DFT results

Q: What does HSE06 (partly with r2SCAN force constants) + T-matrix and Boltzmann transport give for the As_Mg defect in MgO (neutral, 1 unpaired electron, 1e20 defects/cm³) (remark: the same calculation in r2SCAN missed its lab check; leaves out scattering by the defect's spin or reorientation)?
A: The lattice thermal conductivity at 300 K with defect scattering from the mass difference only is 46.2 W m⁻¹ K⁻¹ and the κ_lat at 300 K with the defect modeled as a pure force-constant perturbation is 40.1 W m⁻¹ K⁻¹.

Q: What does HSE06 give for the Tc_Zr defect in monoclinic ZrO₂ [P2₁/c, monoclinic] (net spin 1 μB at charge -2 and 2 μB at charge -3) (remark: the spin is unsure; one charge is never the lowest (negative U))?
A: The generalized coordinate change ΔQ, charge states -2/-3 is 9.53 amu^½ Å and the maximum atomic displacement between charge states -2 and -3 is 0.90 angstrom.

Task: estimate the RPBE//rev-vdW-DF2 result for cyclo[C(CH2CH3)(SiCl)CHCHCHCH] adsorbed on Co/Si-terminated CoSi2(110) (remark: the same calculation in rev-vdW-DF2 missed its lab check).
Answer: ΔE_form (ref. CH₄(g), SiH₄(g), HCl(g), H₂(g)) 7.33 eV

Q: What does r2SCAN molecular dynamics give for one impact of a neutral 35 eV Ar atom on rearranged form of amorphous Al2O3 with F (incident along the normal, on a line that passes 1.32 Å from F 0.7 Å above the top and 1.45 Å from Al 0.5 Å below the top, slab at 0 K, depths below the host's highest atom, negative above it) (remark: one trajectory, not a mean; a learned potential made the glass)?
A: The E_kin,proj(t = 32 fs) is 14.02 eV, the E_kin,proj(t = 34.8 fs) is 10.53 eV, the E_kin,proj(t = 58.1 fs) is 4.20 eV, the E_kin,proj(t = 90.7 fs) is 1.82 eV, the E_kin,proj(t = 131.7 fs) is 2.90 eV and the E_kin,proj(t = 165.2 fs) is 3.16 eV.

Q: What does r2SCAN+rVV10 give for the reaction O-H* + O-AlMe(OiPr)* → (O)2Al(OiPr)* + CH4 (later ligand exchange; following O-H* + AlMe2(OiPr) → O-AlMe(OiPr)* + CH4; the grafted Al is bonded to one O and one OH of the surface) on α-cristobalite SiO2(101) with 4.9 single silanols per nm² (1.63 nm² cell) (remark: this method missed its lab check on barriers)?
A: The activation energy Ea is 0.80 eV and the reverse barrier height measured from the adsorbed product state is 1.49 eV.

Q: What does r2SCAN+rVV10 give for the reaction SbCl3(g) → SbCl2* + Cl* (dissociative adsorption; the two halves go to opposite ends of two neighbouring dimers) at whichever two nearby dimer atoms give the lowest path (bare Ge and bare Ge) on clean Ge(001)-2×1 (2.56 nm² cell) (remark: not checked against measurements)?
A: The energy of the product at the best site found, relative to the separated reactants is -2.37 eV.

Q: What does optB86b-vdW on r2SCAN geometries give for the Ta_Ti defect in orthorhombic TiSi₂ [Cmcm, orthorhombic] (remark: not checked against measurements)?
A: The dissolution energy of Ta with elemental bulk Ta and Ti as reference states is 0.76 eV.

Q: What does harmonic transition-state theory on r2SCAN+rVV10//rev-vdW-DF2 give for the reaction SiH3CH3* → CH3* + SiH3* on Si-terminated PtSi(011) (axes b < a < c) precovered with 6.3 Cl per nm² (1.58 nm² cell) (remark: the same calculation in rev-vdW-DF2 missed its lab check on clean surfaces' barriers; the surface itself rearranges; only an estimate, as no saddle converged)?
A: The log10 kf(200 °C) in s⁻¹ is -12.5, the log10 kf(300 °C) in s⁻¹ is -8.5, the log10 kf(400 °C) in s⁻¹ is -5.8 and the lg(k_rev/s⁻¹) at 300 °C, site-normalised, unit coverages is -2.6.